Calculated properties

Q: What does Stillinger-Weber (force field) give for Cd5ZnSe6 [P31m]?
A: The V/N is 26.8 Å3/atom.

Task: estimate the TASK result for As substituting for Se (site 1 of 2) in a sheet of In2SSe2 (1 in 8) (remark: doubtful).
Answer: CBM depth below vacuum 4.68 eV

Task: estimate the SOGGA result for Ir2Pt2Ni [C2/m] (remark: doubtful: it includes the strain energy of another functional's geometry).
Answer: excess enthalpy over a mechanical mixture of R-3m Ir4Ni and R-3m Pt4Ni 68.29 meV per atom

Q: What does r2SCAN give for a neutral Ti interstitial in TiBr2 [C2/m] (36-atom cell, Ti-rich) (remark: doubtful: it includes the strain energy of another functional's geometry)?
A: The ΔE_f is 1.40 eV.

Q: What does r²SCAN+D3(BJ) give for phosphorus replacing sulfur (site 2 of 2) in HfSn4S2Se8 [P3m1] (doped with 12.5% phosphorus)?
A: The lattice parameter along the a axis is 3.792 Å, the c-axis lattice parameter is 30.47 Å, the average bond length at the dopant site (3 nearest neighbors) is 2.593 Å and the volume change per atom is -0.453 %.

Task: estimate the PBEsol result for YUBi2 [P4/mmm].
Answer: B_0 64 GPa

Task: estimate the PBEsol result for ordered Cu2ZnSnSe0.5S3.5 [Cc] (dopants far apart).
Answer: energy change ΔE on forming the pair from isolated defects -0.018 eV

Q: What does LDA give for the (100) facet of Ag2CuInS4 [I-4] (14.0 Å slab)?
A: The calculated band gap is 0.00 eV.

Q: What does HSE06 give for Al2SiS [I-42d]?
A: The lattice parameter along the a axis is 5.544 Å and the c-axis lattice parameter is 11.26 Å.

Q: What does TM give for a neutral Ge-on-Ni antisite (next to 2 Ge, 4 Ni and 4 Si) in Ni3GeSi2 [P21/m] (24-atom cell)?
A: The electronic density of states near the Fermi level (within about 0.4 eV) is 0.367 states/eV per atom.

Task: estimate the PBEsol+DMFT result for the (10-11) facet of hcp Ni [P63/mmc] (7.5 Å slab).
Answer: highest long-lived on-site d-electron moment in the paramagnetic (PM) phase 0.627 μB, largest instantaneous d-shell magnetic moment 1.044 μB and mass enhancement m*/m 3.262

Q: What does PBEsol+D3(BJ) give for a neutral As vacancy (site 5 of 8) in Ga3Al5As8 [Pm] (64-atom cell, from the pure elements) (remark: doubtful: it includes the strain energy of another functional's geometry)?
A: The ΔE_f is 3.95 eV.

Task: estimate the r2SCAN result for a neutral aluminum-on-iron antisite in NaFeAlH6 [P312] (72-atom supercell).
Answer: mean outward NN displacement Δr around the defect 0.118 Å and maximum host-atom displacement 0.281 Å

Task: estimate the LDA result for a neutral Ir vacancy in WIr3 [Pm-3m] (32-atom cell).
Answer: electronic density of states near the Fermi level (within about 0.4 eV) 0.721 states/eV per atom

Task: estimate the PBEsol result for NiRh3Al8 [Pm-3m].
Answer: V/N 16.0 Å3/atom

Q: What does PET-OMat-S (machine-learned potential) give for W6Fe7 [R-3m]?
A: The V/N is 13.0 Å3/atom.

Q: What does r2SCAN give for the (001) facet of Ni4AgS8 [F-43m] (14.4 Å slab)?
A: The work function φ is 5.70 eV.

Q: What does r2SCAN give for ordered Mn2Co4AlSn0.5Si0.5 [C2/m] (remark: doubtful: it includes the strain energy of another functional's geometry)?
A: The excess enthalpy over a mechanical mixture of R-3m Mn2Co4AlSn and R-3m Mn2Co4AlSi is 6.376 meV per atom.

Q: What does vdW-DF-C09 give for Ca2Pt3ZnSi4 [C222]?
A: The electronic density of states near the Fermi level (within about 0.4 eV) is 0.387 states/eV per atom.

Q: What does PBEsol give for BaCu3O4 [Cmmm] (remark: doubtful: the moment doesn't fit the electron count, so bands are partly filled on this k-mesh)?
A: The electronic density of states near the Fermi level (within about 0.4 eV) is 0.337 states/eV per atom, the spin polarization around the Fermi energy is 4.14 % and the max. atomic spin moment m_s is 0.177 μB.

Q: What does PBEsol give for the (010) facet of ordered In0.4Al0.6P0.2As0.8 [Cm] (4.1 Å slab)?
A: The CBM depth below vacuum is 3.71 eV.

Task: estimate the MEAM (force field) result for CoNi4 [C2/m].
Answer: V/N 11.0 Å3/atom

Task: estimate the PBEsol result for CaMg2V2O8 [R3m] (remark: doubtful: the cell and its end members may not have kept one structure).
Answer: excess enthalpy over a mechanical mixture of R-3m Ca3V2O8 and R-3m Mg3V2O8 55.03 meV per atom

Task: estimate the HISS result for the (100) surface of AuCu2In4 [C2/m] (10.7 Å film).
Answer: calculated band gap 0.00 eV